At the r2SCAN+rVV10 level, the reaction C3H9Si* → CH3* + C2H6Si* at a full inhibitor layer of chlorotrimethylsilane (bound by SiMe3Cl → SiC3H9* + Cl*; 2.0 per nm²) on bare Mo(110) (1.54 nm² cell) shows a Bader charge on the reacting Mo atom in the transition state of 0.19 e, a Bader charge on the reacting Si atom in the transition state of 1.48 e and a Bader charge on the reacting C atom in the transition state of -0.52 e.

According to r2SCAN+rVV10, the reaction Mo(CO)6 → Mo(CO)5* + CO* at a full inhibitor layer of iodoethane (bound by EtI → C2H5* + I*; 1.7 per nm²) on TiN (100), bare (lateral cell area: 1.78 nm²) (remark: the inhibitors move aside, over an unknown barrier) has a Bader charge on the reacting Mo atom in the transition state of 1.41 e and a Bader charge on the reacting C atom in the transition state of 0.75 e.